Computed values

Ti2TaNbC4 (space group R3m), neutral Nb-on-Ti antisite (site 2 of 2), 32-atom cell, from the pure elements / DFT (PBEsol) / defect formation energy 0.56 eV